According to HISS, WSnCdO6(100) in #102 (9.7-Å-thick slab) has an EA of 4.84 eV.